Formula  Symmetry  System  Functional  Remark  Result
Y2BeAlBO7  P21  -  r2SCAN meta-GGA  -  calculated band-gap energy 5.73 eV
K2MgAu9  Pmmm  -  r2SCAN meta-GGA  -  rigidity modulus 29 GPa; E-modulus 77 GPa
triclinic MnFeTiSb<sub>2</sub>(PO<sub>4</sub>)<sub>6</sub>  P1  -  r²SCAN+U  the magnetic order is undecided  net spin moment 0.26 Bohr magnetons per atom
cubic KThPt<sub>4</sub>  F-43m  -  r2SCAN meta-GGA  -  B<sub>0</sub> 158 GPa
BeGeP2  I-42d  (110) surface  r2SCAN meta-GGA  -  surface energy γ 1.12 J m-2
rhombohedral Ca<sub>2</sub>Cd<sub>2</sub>As<sub>2</sub>S  R-3m  neutral sulfur vacancy, S-rich conditions  r²SCAN+rVV10  -  defect formation energy 5.24 eV
rhombohedral ScHfN  R3m  -  r2SCAN meta-GGA  the magnetic order is undecided  net spin moment 0.04 Bohr magnetons per atom
monoclinic CuAu<sub>2</sub>V<sub>3</sub>O<sub>12</sub>  C2/c  -  r²SCAN+U  -  crystal density 4.83 g/cm³; energy above the convex hull of competing phases 70 meV/atom